First-principles data

aqueous cleavage of the Si-Si bond of Si(OH)3-SiH2CH3 (a cluster model of carbon-doped silicon) by water, 3 additional explicit water molecules, pure water, associative pathway, not the lowest one found
functional: ωB97M-V/C-PCM//B3LYP-D4
remark: this method missed its lab check
maximum Gibbs energy rise from the reactants or any minimum to a later transition state at 25 °C: 130.9 kJ/mol

the aqueous cleavage of the Si-N bond of SiF3-NHSiH3 (a cluster model of silicon nitride) by acid hydrolysis with H3O⁺, 6 further explicit waters, etchant at 1 mol/L, associative path
functional: ωB97M-V/C-PCM//B3LYP-D4
remark: this method missed its lab check; ωB97M-V's Si-N barriers are far below those from measured etch rates
maximum Gibbs energy rise from the reactants or any minimum to a later transition state at 25 °C: 46.2 kJ/mol
log10(k_Eyring/s⁻¹) per bond at 25 °C with 1 mol/L etchant: 4.7

the aqueous cleavage of the Si-O bond of Si(OH)2-O in the ring Si(OH)2O(SiH2O)3 (a cluster model of SiO2) by two HF, 3 further explicit waters, etchant at 1 mol/L, its parts already together, associative path
functional: r2SCAN-D4/SMD//B3LYP-D4
remark: this method missed its lab check
maximum Gibbs energy rise from the reactants or any minimum to a later transition state at 25 °C: 50.4 kJ/mol
lg(k/s⁻¹) per bond from Eyring theory at 25 °C and c(preassociated etchant) = 1 mol/L: 4.0

Si-Si scission by F⁻(aq) (Si model cluster: SiF3-SiH2F), microsolvated by 3 extra waters, 1 mol/L etchant, associative route
functional: PBE0-D3(BJ)/SMD//B3LYP-D4
remark: this method missed its lab check; rough, as its top isn't a saddle
maximum Gibbs energy rise from the reactants or any minimum to a later transition state at 25 °C: 79.2 kJ/mol
log10(k_Eyring/s⁻¹) per bond at 25 °C with 1 mol/L etchant: -1.1

the aqueous cleavage of the Si-Ge bond of Si(OH)2-Ge on an edge of a ten-atom cage cut from silicon and capped with H, as on a (100) face, with Si elsewhere (a cluster model of SiGe) by HF, 3 further explicit waters, etchant at 1 mol/L, associative path
functional: LC-ωPBE-D3(BJ)/SMD//B3LYP-D4
remark: this method missed its lab check; ωB97M-V's barriers for Ge and SiGe are far above those from measured etch rates
maximum Gibbs energy rise from the reactants or any minimum to a later transition state at 25 °C: 59.1 kJ/mol
log10(k_Eyring/s⁻¹) per bond at 25 °C with 1 mol/L etchant: 2.4

the aqueous cleavage of the Ge-O bond of Ge(OH)3-OGe(OH)3 (a cluster model of GeO2) by H3PO4, 2 further explicit waters, etchant at 1 mol/L, an alternative to the lowest path found, associative path
functional: PBE0-D3(BJ)/SMD//B3LYP-D4
remark: this method missed its lab check
maximum Gibbs energy rise from the reactants or any minimum to a later transition state at 25 °C: 41.4 kJ/mol

the aqueous oxidation of the Si-Si bond of SiH2F-SiH3 (a cluster model of silicon) by ClO⁻, 3 further explicit waters, etchant at 1 mol/L, multistep oxidation
functional: ωB97M-V/C-PCM//B3LYP-D4
remark: this method missed its lab check; rough, as its top isn't a saddle; only the oxidant's O transfer was searched, and its Cl transfer may be much faster
maximum Gibbs energy rise from the reactants or any minimum to a later transition state at 25 °C: 37.3 kJ/mol
log10(k_Eyring/s⁻¹) per bond at 25 °C with 1 mol/L etchant: 6.3

HF attack on a SiF3-OSi(OH)3 cluster representing SiO2 with Si–O bond rupture in aqueous medium, microsolvated by 4 extra waters, 1 mol/L etchant, associative route
functional: PBE0-D3(BJ)/SMD//B3LYP-D4
remark: this method missed its lab check
maximum Gibbs energy rise from the reactants or any minimum to a later transition state at 25 °C: 29.7 kJ/mol
log10(k_Eyring/s⁻¹) per bond at 25 °C with 1 mol/L etchant: 7.6

attack by two HF(aq) on the SiN_x model cluster Si(NH2)(OH)2-N(SiH3)2 with rupture of the Si–N bond, microsolvated by 3 additional H2O, c(preassociated etchant) = 1 mol/L, associative path
functional: ωB97M-V/C-PCM//B3LYP-D4
remark: this method missed its lab check; probably overstates the barrier, as another protonated group would leave first; ωB97M-V's Si-N barriers are far below those from measured etch rates
maximum Gibbs energy rise from the reactants or any minimum to a later transition state at 25 °C: 38.3 kJ/mol
lg(k/s⁻¹) per bond from Eyring theory at 25 °C and c(preassociated etchant) = 1 mol/L: 6.1

aqueous cleavage of the Si-O bond of SiF-O at a corner of the cage Si4O6, whose other corners bear H (a cluster model of SiO2) by water (helped by H3PO4), 3 extra explicit H2O, [etchant] = 1 M, associative alternative to the lowest pathway found
functional: PBE0-D3(BJ)/SMD//B3LYP-D4
remark: this method missed its lab check
maximum Gibbs energy rise from the reactants or any minimum to a later transition state at 25 °C: 40.0 kJ/mol

Si–O bond cleavage in the hafnium silicate cluster model SiF3–OHf(OH)3 by F⁻ in aqueous solution, microsolvated by 3 extra waters, 1 mol/L etchant, associative route
functional: PBE0-D3(BJ)/SMD//B3LYP-D4
remark: this method missed its lab check; the metal has fewer neighbors than in many solids, so may react far more easily than its film; the metal may hold too few waters; forms with a further bridge, which can be much lower, were left out
maximum Gibbs energy rise from the reactants or any minimum to a later transition state at 25 °C: 40.4 kJ/mol
log10(k_Eyring/s⁻¹) per bond at 25 °C with 1 mol/L etchant: 5.7

reaction of SiF3-H with aqueous H3O⁺ that breaks the Si-H bond by acid hydrolysis, 3 extra explicit H2O, [etchant] = 1 M, associative alternative to the lowest pathway found
functional: DLPNO-CCSD(T)/CBS//B3LYP-D4 plus ωB97M-V/SMD solvation
remark: this method missed its lab check; probably too high, as the hydronium must stay beside the bond
maximum Gibbs energy rise from the reactants or any minimum to a later transition state at 25 °C: 115.5 kJ/mol

cleavage of the Ge–Si bond by aqueous OH⁻ in the Ge(SiH3)(OH)2-SiH3 cluster model of SiGe, microsolvated by 4 extra waters, 1 mol/L etchant, associative route
functional: PBE0-D3(BJ)/SMD//B3LYP-D4
remark: this method missed its lab check; ωB97M-V's barriers for Ge and SiGe are far above those from measured etch rates
maximum Gibbs energy rise from the reactants or any minimum to a later transition state at 25 °C: 76.4 kJ/mol
log10(k_Eyring/s⁻¹) per bond at 25 °C with 1 mol/L etchant: -0.6

HF attack on a SiH(GeH3)F-GeH3 cluster representing SiGe with Si–Ge bond rupture in aqueous medium, microsolvated by 3 extra waters, 1 mol/L etchant, associative route
functional: r2SCAN-D4/SMD//B3LYP-D4
remark: this method missed its lab check; ωB97M-V's barriers for Ge and SiGe are far above those from measured etch rates
maximum Gibbs energy rise from the reactants or any minimum to a later transition state at 25 °C: 68.3 kJ/mol
log10(k_Eyring/s⁻¹) per bond at 25 °C with 1 mol/L etchant: 0.8

the aqueous cleavage of the Hf-O bond of Hf(OH)3-OY(OH)2(H2O) (a cluster model of doped or mixed HfO2) by OH⁻, 3 further explicit waters, etchant at 1 mol/L, hydrolysis
functional: ωB97M-V/SMD//B3LYP-D4
remark: this method missed its lab check; the metal has fewer neighbors than in many solids, so may react far more easily than its film; the metal may hold too few waters; ωB97M-V's barriers on metals are below measured ones; forms with a further bridge, which can be much lower, were left out
maximum Gibbs energy rise from the reactants or any minimum to a later transition state at 25 °C: 64.5 kJ/mol
log10(k_Eyring/s⁻¹) per bond at 25 °C with 1 mol/L etchant: 1.5

the aqueous oxidation of the Si-H bond of Si(SiH3)3-H (a cluster model of silicon) by H2O2, 2 further explicit waters, etchant at 1 mol/L, an alternative to the lowest path found, one-step oxidation
functional: LC-ωPBE-D3(BJ)/SMD//B3LYP-D4
remark: this method missed its lab check; a closed shell was kept, though an open one is lower
maximum Gibbs energy rise from the reactants or any minimum to a later transition state at 25 °C: 201.0 kJ/mol

the aqueous cleavage of the Si-H bond of Si-H at a corner of a ten-atom cage cut from silicon and capped with H, as on a (111) face (a cluster model of silicon) by F⁻ with NH4⁺, 3 further explicit waters, etchant at 1 mol/L, its parts already together, an alternative to the lowest path found, associative path
functional: LC-ωPBE-D3(BJ)/SMD//B3LYP-D4
remark: this method missed its lab check; rough, as a constrained structure stands in for a saddle
maximum Gibbs energy rise from the reactants or any minimum to a later transition state at 25 °C: 140.8 kJ/mol

aqueous-phase oxidation of Si(OH)F2-CH3 at its Si-C bond by H2O2 with F⁻ anion (cluster model of a low-k organosilicate), nonconcerted oxidation, 3 additional explicit H₂O, 1 M preformed etchant complex
functional: PBE0-D3(BJ)/SMD//B3LYP-D4
remark: this method missed its lab check
maximum Gibbs energy rise from the reactants or any minimum to a later transition state at 25 °C: 111.5 kJ/mol
lg(k/s⁻¹) per bond from Eyring theory at 25 °C and c(preassociated etchant) = 1 mol/L: -6.7

Si-Si bond oxidation by H2O2 in water (silicon cluster model Si(SiH3)(OH)2-SiH3), multistep oxidation, 1 extra explicit water, 1 M etchant
functional: r2SCAN-D4/SMD//B3LYP-D4
remark: this method missed its lab check
maximum Gibbs energy rise from the reactants or any minimum to a later transition state at 25 °C: 91.2 kJ/mol
log10(k_Eyring/s⁻¹) per bond at 25 °C with 1 mol/L etchant: -3.2

F⁻-induced Al–N bond scission in the AlN model cluster AlCl2(H2O)-NHAl(OH)2(H2O) in water, plus 3 explicit H2O, etchant conc. 1 M, route beginning with attachment of the incoming group to the metal
functional: ωB97M-V/SMD//B3LYP-D4
remark: this method missed its lab check; the metal has fewer neighbors than in many solids, so may react far more easily than its film; the metal may hold too few waters; ωB97M-V's barriers on metals are below measured ones; forms with a further bridge, which can be much lower, were left out
maximum Gibbs energy rise from the reactants or any minimum to a later transition state at 25 °C: 58.0 kJ/mol
log10(k_Eyring/s⁻¹) per bond at 25 °C with 1 mol/L etchant: 2.6

the aqueous cleavage of the Si-H bond of SiH(SiH3)F-H (a cluster model of silicon) by HF2⁻, 3 further explicit waters, etchant at 1 mol/L, associative path
functional: ωB97M-V/C-PCM//B3LYP-D4
remark: this method missed its lab check
maximum Gibbs energy rise from the reactants or any minimum to a later transition state at 25 °C: 56.1 kJ/mol
log10(k_Eyring/s⁻¹) per bond at 25 °C with 1 mol/L etchant: 3.0

cleavage of the Ge–Si bond by aqueous NH2O⁻ in the GeH2(OH)-SiH3 cluster model of SiGe, microsolvated by 3 extra waters, 1 mol/L etchant, associative route
functional: PBE0-D3(BJ)/SMD//B3LYP-D4
remark: this method missed its lab check; ωB97M-V's barriers for Ge and SiGe are far above those from measured etch rates
maximum Gibbs energy rise from the reactants or any minimum to a later transition state at 25 °C: 85.6 kJ/mol
log10(k_Eyring/s⁻¹) per bond at 25 °C with 1 mol/L etchant: -2.2

H3PO4-assisted hydrolysis of the Si–N bond in the SiCN cluster model Si(OH)3-N(CH3)SiH3 in aqueous solution, microsolvated by 3 extra waters, 1 mol/L etchant, associative route
functional: LC-ωPBE-D3(BJ)/SMD//B3LYP-D4
remark: this method missed its lab check; another of the molecules may react from a side branch more easily; ωB97M-V's Si-N barriers are far below those from measured etch rates
maximum Gibbs energy rise from the reactants or any minimum to a later transition state at 25 °C: 33.4 kJ/mol
log10(k_Eyring/s⁻¹) per bond at 25 °C with 1 mol/L etchant: 7.0

O–O-preserving pathway for Mo–N cleavage by H2O2(aq) in a MoO2(OH)-NHMoO2OH cluster representing the oxidized surface of molybdenum nitride, plus 3 explicit H2O, etchant conc. 1 M, route beginning with attachment of the incoming group to the metal
functional: r2SCAN-D4/SMD//B3LYP-D4
remark: this method missed its lab check; the metal has fewer neighbors than in many solids, so may react far more easily than its film; the metal may hold too few waters; ωB97M-V's barriers on metals are below measured ones; forms with a further bridge, which can be much lower, were left out
maximum Gibbs energy rise from the reactants or any minimum to a later transition state at 25 °C: 6.9 kJ/mol
log10(k_Eyring/s⁻¹) per bond at 25 °C with 1 mol/L etchant: 11.6

aqueous-phase oxidation of SiH2(GeH3)-GeH3 at its Si-Ge bond by a peracetic acid/HF mixture (SiGe cluster model), stepwise oxidation, alternative to the lowest path found, 3 added explicit waters, 1 M preassembled etchant
functional: ωB97M-V/C-PCM//B3LYP-D4
remark: this method missed its lab check; rough, as a constrained structure stands in for a saddle; ωB97M-V's barriers for Ge and SiGe are far above those from measured etch rates
maximum Gibbs energy rise from the reactants or any minimum to a later transition state at 25 °C: 126.1 kJ/mol

aqueous cleavage of the Si-H bond of SiH(NH2)2-H (a cluster model of hydrogen-rich nitride or polysilazane) by HF, microsolvated by 3 extra waters, 1 mol/L etchant, associative route
functional: ωB97M-V/SMD//B3LYP-D4
remark: this method missed its lab check; probably overstates the barrier, as another protonated group would leave first
maximum Gibbs energy rise from the reactants or any minimum to a later transition state at 25 °C: 83.1 kJ/mol
log10(k_Eyring/s⁻¹) per bond at 25 °C with 1 mol/L etchant: -1.8

aqueous-phase Ge–Si bond scission by HF + H3O⁺ in the SiGe model cluster Ge(SiH3)3-SiH3, 3 additional explicit water molecules, 1 M preassociated etchant, direct pathway without adduct formation
functional: PBE0-D3(BJ)/SMD//B3LYP-D4
remark: this method missed its lab check; a lower path may exist; ωB97M-V's barriers for Ge and SiGe are far above those from measured etch rates
maximum Gibbs energy rise from the reactants or any minimum to a later transition state at 25 °C: 201.2 kJ/mol
lg(k/s⁻¹) per bond from Eyring theory at 25 °C and c(preassociated etchant) = 1 mol/L: -22.4

oxidation of the Ge–Si bond in the SiGe cluster model Ge(OH)F2-SiH3 by H2O2 in aqueous solution, 1 M etchant, 3 extra explicit solvent waters, competing path to the lowest found, oxidation in multiple steps
functional: LC-ωPBE-D3(BJ)/SMD//B3LYP-D4
remark: this method missed its lab check; rough, as a constrained structure stands in for a saddle; ωB97M-V's barriers for Ge and SiGe are far above those from measured etch rates
maximum Gibbs energy rise from the reactants or any minimum to a later transition state at 25 °C: 103.1 kJ/mol

solution-phase hydrolysis, assisted by acetic acid, of the Si-N bond of Si(NHSiH3)2(OH)-NHSiH3 as a cluster model of silicon nitride, microsolvated by 3 extra waters, 1 mol/L etchant, associative route
functional: ωB97M-V/C-PCM//B3LYP-D4
remark: this method missed its lab check; ωB97M-V's Si-N barriers are far below those from measured etch rates
maximum Gibbs energy rise from the reactants or any minimum to a later transition state at 25 °C: 70.1 kJ/mol
log10(k_Eyring/s⁻¹) per bond at 25 °C with 1 mol/L etchant: 0.5

the aqueous cleavage of the Si-Si bond of Si(OH)F-Si on an edge of a ten-atom cage cut from silicon and capped with H, as on a (100) face (a cluster model of silicon) by HF with H3O⁺, 3 further explicit waters, etchant at 1 mol/L, its parts already together, associative path
functional: ωB97M-V/C-PCM//B3LYP-D4
remark: this method missed its lab check
maximum Gibbs energy rise from the reactants or any minimum to a later transition state at 25 °C: 104.3 kJ/mol
lg(k/s⁻¹) per bond from Eyring theory at 25 °C and c(preassociated etchant) = 1 mol/L: -5.5

aqueous cleavage of the Si-N bond of Si(OPO(OH)2)(OH)2-NHSiH3 (a cluster model of nitride in phosphoric acid) by HF2⁻ with NH4⁺, microsolvated by 3 additional H2O, c(preassociated etchant) = 1 mol/L, associative path
functional: ωB97M-V/C-PCM//B3LYP-D4
remark: this method missed its lab check; ωB97M-V's Si-N barriers are far below those from measured etch rates
maximum Gibbs energy rise from the reactants or any minimum to a later transition state at 25 °C: 29.0 kJ/mol
lg(k/s⁻¹) per bond from Eyring theory at 25 °C and c(preassociated etchant) = 1 mol/L: 7.7

the aqueous cleavage of the Si-Si bond of Si(SiH3)(OH)2-SiH3 (a cluster model of silicon) by F⁻, 4 further explicit waters, etchant at 1 mol/L, associative path
functional: PBE0-D3(BJ)/SMD//B3LYP-D4
remark: this method missed its lab check
maximum Gibbs energy rise from the reactants or any minimum to a later transition state at 25 °C: 44.4 kJ/mol
log10(k_Eyring/s⁻¹) per bond at 25 °C with 1 mol/L etchant: 5.0